Simulation summary

the (110) NbPt2Al3 surface in #26 (3.7 Å slab) was studied in MACE-MPA-0 (machine-learned potential), where its γ_surf equals 1.8 J/m².
Within PBEsol, the (110) zincblende aluminium arsenide surface in #216 (16.2 Å slab) (remark: doubtful: it includes the strain energy of another functional's geometry) is found to have a γ_surf of 0.8 J/m².
the (100) anti-K2NiF4-type Ca4Bi2O surface (9.4 Å slab) was studied in PBEsol, where its γ_surf equals 0.9 J/m².
Within r2SCAN, the (010) GST-225 surface in #8 (12.0 Å slab) is found to have a γ_surf of 0.1 J/m².
Within PET-OMAD-S (machine-learned potential), the (010) tin(II) sulfide surface in #62 (6.0 Å slab) is found to have a γ_surf of 0.5 J/m².
Within PBEsol, the (100) surface of HfZrO4 in I-4m2 (8.0 Å film) (remark: doubtful: it includes the strain energy of another functional's geometry) is found to have a γ_surf of 1.0 J/m².
Measurements on SiO2 (amorphous) find a mean surface energy of 0.259 J/m² (296 K, surface enthalpy, dried precipitated silica gel, heat of solution calorimetry). The (001) surface of α-cristobalite SiO2 in P41212 (8.8 Å film) was studied in MS2 (remark: doubtful: it includes the strain energy of another functional's geometry), where its γ_surf equals 2.2 J/m².
the (001) TaW2 surface in #69 (13.6 Å slab) was studied in optB86b-vdW (remark: doubtful: it includes the strain energy of another functional's geometry), where its γ_surf equals 3.6 J/m².
Within PET-MAD-S 1.6 (machine-learned potential), the (010) WNbO4 surface in #65 (7.0 Å slab) is found to have a γ_surf of 1.3 J/m².
Within MACE-MPA-0 (machine-learned potential), the (100) scrutinyite-type stannic oxide surface (7.2 Å slab) is found to have a γ_surf of 1.6 J/m².
the (11-20) ordered Sc0.75Al0.25N surface in #166 (6.2 Å slab) was studied in rev-vdW-DF2 (remark: doubtful: it includes the strain energy of another functional's geometry), where its γ_surf equals 2.7 J/m².
Within r2SCAN+rVV10, the (110) NiRu surface in #123 (10.9 Å slab) (remark: doubtful: it includes the strain energy of another functional's geometry) is found to have a γ_surf of 3.2 J/m².
Within PBEsol, the (010) CrNiTe2 surface in #44 (17.1 Å slab) (remark: doubtful: it includes the strain energy of another functional's geometry) is found to have a γ_surf of 1.0 J/m².
the (001) Mg2Ag5 surface in #12 (13.2 Å slab) was studied in EAM (force field), where its γ_surf equals 0.9 J/m².
Within PET-OMat-S (machine-learned potential), the (110) surface of Heusler Co2MnGa in Fm-3m (4.0 Å film) is found to have a γ_surf of 2.0 J/m².
Within PBE, the (100) CoNiSi2 surface in #4 (8.9 Å slab) is found to have a γ_surf of 1.9 J/m².
the (100) GeSc2Se2Te2 surface in #44 (11.2 Å slab) was studied in PET-OMAD-S+D3(BJ) (machine-learned potential), where its γ_surf equals 0.5 J/m².
the (100) In2AlSb2As surface in #44 (4.4 Å slab) was studied in PBE (remark: doubtful: it includes the strain energy of another functional's geometry), where its γ_surf equals 0.3 J/m².
the (11-20) ordered Hf0.5Zr0.5N surface in #187 (7.9 Å slab) was studied in PET-OMat-S (machine-learned potential), where its γ_surf equals 1.9 J/m².
The (11-20) surface of CuPt-ordered Ga2PAs in R3m (8.0 Å film) was studied in PBE, where its γ_surf equals 0.6 J/m².
the (110) zincblende aluminium phosphide surface (9.7 Å slab) was studied in r2SCAN+rVV10, where its γ_surf equals 1.2 J/m².
The (010) surface of In2GaAsSb2 in Imm2 (11.4 Å film) was studied in PBEsol, where its γ_surf equals 0.4 J/m².
Within LDA, the (100) ordered Cd0.2Hg0.8S surface in #44 (6.2 Å slab) (remark: doubtful: it includes the strain energy of another functional's geometry) is found to have a γ_surf of 0.5 J/m².
the (101) Th2Ag surface in #140 (4.5 Å slab) was studied in r2SCAN, where its γ_surf equals 1.2 J/m².
Within r2SCAN+rVV10, the (001) palladium monosilicide surface in #59 (5.0 Å slab) (remark: doubtful: it includes the strain energy of another functional's geometry) is found to have a γ_surf of 1.4 J/m².
Within LDA, the (10-10) PtCuSn2 surface in #164 (3.5 Å slab) is found to have a γ_surf of 1.0 J/m².
Within PBEsol, the (001) surface of PtSn4 in Ccce (6.4 Å film) is found to have a γ_surf of 0.8 J/m².
Within WC, the (110) NaCl-type tin(II) selenide surface (14.7 Å slab) (remark: doubtful: it includes the strain energy of another functional's geometry) is found to have a γ_surf of 0.4 J/m².
the (11-20) AuGaTe2 surface in #156 (8.8 Å slab) was studied in PET-MAD-S 1.6 (machine-learned potential), where its γ_surf equals 0.1 J/m².
the (001) pyrite-type copper disulphide surface (8.6 Å slab) was studied in r2SCAN, where its γ_surf equals 0.3 J/m².
Within PET-OMat-S (machine-learned potential), the (001) surface of Ni2Cu3 in Immm (6.3 Å film) is found to have a γ_surf of 2.4 J/m².
the (10-10) magnesium telluride surface in #181 (14.2 Å slab) was studied in PBE, where its γ_surf equals 0.3 J/m².